Crystal  Case  Theory  Remark  Net s spin on the atom (in its PAW sphere) [electrons]  Net p spin on the atom (in its PAW sphere) [electrons]  Net d spin on the atom (in its PAW sphere) [electrons]
amorphous InGaZnO4 (a-InGaZnO4)  In atom (neighbours O at 2.05, 2.07, 2.25, 2.41 and 2.53 Å; nearest metal In at 3.34 Å; 1.97 Å from the defect) at an O vacancy (charge +1; the missing O was bonded to 2 In and 1 Ga; nearest metals In at 1.9 Å, In at 2.0 Å, Ga at 2.6 Å, Ga at 2.7 Å and In at 3.5 Å)  r2SCAN meta-GGA  a learned potential made the glass  0.056  0.051  0.009